{"formula": "cubic Cs3AlF6", "sg": "Fm-3m", "case": "+2% uniaxial strain along [111]", "xc": "r²SCAN", "total (electronic + ionic) dielectric constant": 9.2}
{"formula": "ordered Sn₀.₅Si₀.₅O₂", "sg": "Cmmm", "xc": "GGA-PBEsol", "total (electronic + ionic) dielectric constant": 12.9}
{"formula": "Sr₂ZrSnO₆", "sg": "I4/m", "xc": "GGA-PBE", "total (electronic + ionic) dielectric constant": 28.7}
{"formula": "Ca₂H₃NO₆", "sg": "P-62m", "xc": "r²SCAN", "total (electronic + ionic) dielectric constant": 9.5}
{"formula": "GaAs", "sg": "P6₃mc", "case": "using the GaP cell parameters", "xc": "GGA-PBE", "remark": "doubtful", "total (electronic + ionic) dielectric constant": 13.1, "experiment": "unstrained GaAs (phase not stated): static permittivity = 12.9 (at 10 GHz, substrate)"}
{"formula": "RbLi₆BiO₆", "sg": "R-3m", "case": "using the KLi₆BiO₆ cell parameters", "xc": "GGA-PBE", "total (electronic + ionic) dielectric constant": 9.4}
{"formula": "hexagonal LaCl3", "sg": "P63/m", "case": "-0.8% biaxial strain in the (0001) plane", "xc": "GGA-PBEsol", "total (electronic + ionic) dielectric constant": 9.1, "experiment": "unstrained LaCl3 (hexagonal, P63/m): static permittivity = 9.66 (single crystal, along c, 293 K, IR reststrahlen reflection fit)"}
{"formula": "MgZnO2", "sg": "C2/m", "case": "+3% uniaxial strain along [010]", "xc": "r²SCAN", "total (electronic + ionic) dielectric constant": 17.7}
{"formula": "rhombohedral KNbO3", "sg": "R3m", "case": "at 6 GPa", "xc": "GGA-PBEsol", "total (electronic + ionic) dielectric constant": 80.9, "experiment": "KNbO3 (perovskite, Amm2) at ambient pressure: static permittivity = 700 (298 K)"}
{"formula": "Hf₂GeSiO₈", "sg": "I-4", "xc": "GGA-PBEsol", "total (electronic + ionic) dielectric constant": 16.1}
{"formula": "LaLuO3", "sg": "P3m1", "case": "+6.75% shear strain between [0001] and [1-100]", "xc": "GGA-PBE", "total (electronic + ionic) dielectric constant": 22.7, "experiment": "unstrained LaLuO3 (perovskite, Pnma): static permittivity = 22 (single crystal)"}
{"formula": "α-quartz SiO₂", "case": "(0001)-plane biaxial strain: +2.4%", "xc": "GGA-PBEsol", "total (electronic + ionic) dielectric constant": 4.6, "experiment": "unstrained SiO2 (quartz, P3121): static permittivity = 4.2"}
{"formula": "tetragonal perovskite PbTiO₃", "xc": "r²SCAN", "total (electronic + ionic) dielectric constant": 39.8, "experiment": "static permittivity = 200 (perovskite, approximate value)"}
{"formula": "ScGaGeSiO₇", "sg": "P1", "case": "under biaxial strain of -3% in the (001) plane, other dimensions fixed", "xc": "GGA-PBEsol", "total (electronic + ionic) dielectric constant": 10.9}
{"formula": "Mg₃Y₂As₄", "sg": "P-43m", "case": "(001)-plane biaxial strain: +1.5%", "xc": "GGA-PBE", "total (electronic + ionic) dielectric constant": 12.2}
{"formula": "BeZnSeTe", "sg": "P3m1", "case": "(0001)-plane biaxial strain: -0.75%", "xc": "GGA-PBE", "total (electronic + ionic) dielectric constant": 9.4}